DFT results

At the r2SCAN+rVV10 level, a free-standing (210) film of 7 cation layers cut from antipolar orthorhombic (Pbca) Hf0.5Zr0.5O2 (indexed on a 10.0 × 5.2 × 5.1 Å cell, Hf and Zr in alternate planes, bare) (remark: not checked against measurements) shows a mean nearest-neighbor cation–anion distance in cation layer 7 from the face with higher E_vac of 2.069 Å.
According to r2SCAN+rVV10, a substrate-free HfO2 film with a thickness of 8 cation layers, cut parallel to the (011) plane of the polar Pca21 crystal (polar axis c, with 1 × (O replaced by NH) on each face per 37 Å² cell) (remark: not checked against measurements; it may have no barrier to the lower form; only metastable) has a ⟨d_bond⟩ in cation layer 7 from the P+ face of 2.138 Å and a ⟨d_bond⟩ in cation layer 8 from the P+ face of 2.085 Å.
According to r2SCAN+rVV10, a substrate-free ZrO2 film with a thickness of 8 cation layers, cut parallel to the (101) plane of the polar Pca21 crystal (polar axis c, with 1 × (Cl⁻ added on the positive face and H⁺ added on the negative face) per 37 Å² cell) (remark: not checked against measurements) has a ⟨d_bond⟩ in cation layer 7 from the P+ face of 2.140 Å and a ⟨d_bond⟩ in cation layer 8 from the P+ face of 2.078 Å.